Calculated properties

[r²SCAN] amorphous ternary oxide containing gallium and zinc in a mole ratio of 2 to 1, O atom (bonded to 2 Ga and 1 Zn; 3.74 Å from the defect) at interstitial H (charge +1; as a hydroxyl; nearest metals Ga at 2.4 Å, Ga at 2.4 Å, Ga at 2.6 Å, Ga at 2.9 Å and Ga at 2.9 Å) (remark: not checked against measurements; a learned potential made the glass; includes a lasting rearrangement of the glass; without the cell's charged background, about 0.2 eV higher per unit of positive charge; with the core hole its sign may differ): initial-state contribution to the O 1s binding energy shift from the average over O atoms in the defect-free film = -0.69 eV, defect-induced initial-state shift in the O 1s binding energy of the same atom = -0.09 eV
[r²SCAN] amorphous ternary oxide containing indium and gallium in a mole ratio of 1 to 5, O atom (bonded to 3 Ga; 2.52 Å from the defect) at an O vacancy with one H 3.0 Å away (charge -1; as H on metal; the missing O was bonded to 3 Ga; the metals nearest to the vacant site are Ga at 1.4 Å, Ga at 1.7 Å, Ga at 2.2 Å, Ga at 3.5 Å and Ga at 3.5 Å) (remark: not checked against measurements; a learned potential made the glass; metals trap two of the electrons, and in HSE06 such forms are almost never as stable as charge +1; includes a lasting rearrangement of the glass; without the cell's charged background, about 0.2 eV higher per unit of positive charge; with the core hole its sign may differ): initial-state contribution to the O 1s binding energy shift from the average over O atoms in the defect-free film = 0.60 eV, defect-induced initial-state shift in the O 1s binding energy of the same atom = -0.08 eV